gas-phase dissociative electron attachment e⁻ + AlH2(vinyl) → AlH(vinyl) + H⁻; ωB97M-V//ωB97X-D3(BJ) (remark: not checked against measurements); thermochemical threshold energy at 0 K: 2.93 eV